At the ωB97M-V//r2SCAN+rVV10 level, the reaction O-H* + Ru(tmm)(CO)3 → O-Ru(CO)3(tmm·H)* (Ru(tmm)(CO)3 = tricarbonyl(trimethylenemethane)ruthenium) at a full inhibitor layer of bis(dimethylamino)dimethylsilane (bound by SiMe2(NMe2)2 + H* → SiC4H12N* + C2H7N; 1.7 per nm²), less one molecule per cell, on amorphous HfO2 with 6.7 OH per 100 Å² of surface (1.19 nm² cell) (remark: not checked against measurements; one patch of a glass that a learned potential made) shows a transition-state energy (relative to the separated reactants) of 0.70 eV, an activation barrier (from the adsorbed state) of 1.67 eV, a shift of the transition-state energy by the inhibitor (inhibited less uninhibited surface, each at its best site) of 0.15 eV and a reaction energy (from the separated reactants to the adsorbed products) of -0.56 eV.
According to HSE06-D3(BJ)//r2SCAN+rVV10, the reaction O-H* + Hf(NMe2)4 → O-Hf(NMe2)3* + HNMe2 (Hf(NMe2)4 = tetrakis(dimethylamido)hafnium) at a full inhibitor layer of acetylacetone (enol) (bound by Hacac + OH* → C5H7O2* + H2O; 2.0 per nm²) on amorphous TiO2 with 4.1 OH per 100 Å² of surface (1.46 nm² cell) (remark: not checked against measurements; one patch of a glass that a learned potential made) has a transition-state energy (relative to the separated reactants) of -0.45 eV, an activation barrier (from the adsorbed state) of 0.72 eV, a shift of the transition-state energy by the inhibitor (inhibited less uninhibited surface, each at its best site) of 1.88 eV, a reaction energy (from the separated reactants to the adsorbed products) of -2.01 eV and a reaction energy (from the separated reactants to the separated products) of -1.56 eV.